Calculated properties

With PBEsol, we obtain for the band of the Si-O stretch of O bonded to Hf and Si (one mode per cell) at the reacting site after the step O-H* + Hf(MeCp)2Me(OMe) → O-Hf(MeCp)2(OMe)* + CH4 on Q³ α-cristobalite SiO2(101) surface (4.9 SiOH nm⁻²) (1.6 nm² cell) (remark: another conformer than in r2SCAN+rVV10; the product may have lower forms) a mean length of the bonds involved in the stretch of 1.609 angstrom.
Calculations on atomic I adsorbed on Si-terminated Mo3Si(110) precovered with 3.7 PF3 per nm² (1.35 nm² cell) with RPBE//rev-vdW-DF2 (remark: the same calculation in rev-vdW-DF2 missed its lab check on clean surfaces) yield an adsorption energy E_ads (negative = bound) of -1.64 eV and a shift in adsorption energy vs. the clean surface (positive if weaker) of 0.38 eV.
With r2SCAN, we obtain for an O atom (bonded to 3 In at 2.10 to 2.16 Å) in amorphous In-Ga-Zn-O (In:Ga:Zn = 3:1:1) (defect-free, quenched sample 8) (remark: such values missed their lab check; a learned potential made the glass) a ¹⁷O quadrupolar coupling constant C_Q of 4.78 MHz and an asymmetry ηQ of the quadrupole coupling tensor of 0.68.
Calculations on the band of the antisymmetric Hf-Cl stretch of Cl bonded to Hf (one mode per cell) at the reacting site after the step HfCl4 → HfCl3* + Cl* on bare InAs(110) (1.6 nm² cell) with PBEsol (remark: not checked against measurements; the product may have lower forms) yield an out-of-plane IR intensity per cell of 0.0 km/mol.
With HSE06 on r2SCAN geometries, we obtain for AlN (space group P63mc) doped with 3.0×10²¹ cm⁻³ S (6.25% of the N sublattice) (periodic array of neutral dopants, at the undoped r2SCAN lattice, no spin-orbit coupling) (remark: not checked against measurements) a S-projected weight of the conduction-band edge of 1.7 % and a CB edge exchange splitting (minority spin minus majority spin) of -0.777 eV.
Calculations on a C atom (in C4H10Al; bonded to 2 H, C and Al) of reacted AlEt3 (split into C4H10Al (on Al and N) and C2H5 (on Al)) on clean (10-10)-oriented AlN surface (coverage 1.08 per nm²) with r2SCAN on r2SCAN+rVV10 geometries (remark: other products may be lower) yield an atoms-in-molecules (AIM) charge on C in the ground state of -0.59 e, a Bader charge of C with the core hole (hole charge included) of -1.29 e and an adsorbate Bader electron gain in the core-hole state (overstates charge transfer) of 0.17.
With RPBE, we obtain for a single P adatom on unpassivated W-terminated WC(0001) (remark: the same calculation in r2SCAN+rVV10 missed its lab check on barriers) an adatom migration barrier for hopping in the most favourable direction of 0.620 eV.
Calculations on interstitial P in Zn4SeS3 (P-43m) (an ordered alloy) with DD-RSH-CAM yield a shortest P–S bond length, q = +3 of 2.11 angstrom, a shortest P–S bond length, q = +1 of 2.13 angstrom, a shortest P–S bond length, q = 0 of 2.02 angstrom and a shortest P–S bond length, q = -1 of 2.09 angstrom.
Calculations on an O atom (bonded to 2 Ga and 1 Zn; 2.57 Å from the defect) at an O vacancy holding one H (charge +1; as H on metal; the missing O was bonded to 1 Ga and 3 Zn; nearest metals Zn at 1.9 Å, Zn at 1.9 Å, Ga at 2.0 Å, Zn at 2.4 Å and Zn at 3.7 Å) in amorphous Ga-Zn-O with Ga:Zn = 1:1 with r2SCAN (remark: such values missed their lab check; a learned potential made the glass) yield a ¹⁷O quadrupolar coupling constant C_Q of 4.91 MHz and an asymmetry ηQ of the quadrupole coupling tensor of 0.42.
Calculations on gaseous As(NHMe)3 (name: tris(methylamino)arsine) with binary-encounter-Bethe (BEB) theory on Hartree-Fock orbitals with an ωB97M-V threshold (remark: this method missed its lab check) yield a peak total electron-impact ionisation cross-section of 19.0 Å².
With r2SCAN, we obtain for Zn on Hf's site near the interface of amorphous HfO2 on amorphous In3GaZn2O8 (1.7 Å into the amorphous HfO2 from interface 2, at a site bonded to 6 O, Fermi level at the VBM of amorphous In3GaZn2O8, against hcp Zn and hcp Hf) (remark: one site in one model; not converged with the cell's size; not checked against measurements) an E^f (q = -2) of 10.62 eV.
With r2SCAN, we obtain for the B–vacancy complex (B_C–Vac_Si) in 4H-silicon carbide (on the hexagonal site of C and the hexagonal site of Si, net spin 0 μB at charge +1 and 1 μB at charge 0) (remark: one charge is never the lowest (negative U); the same atoms are lower as another defect; the spin is unsure; it has rearranged away from the named sites; such values missed their lab check) a 0 K emission peak width (FWHM) for capture of a VBM hole by the 0 charge state of 0.39 eV.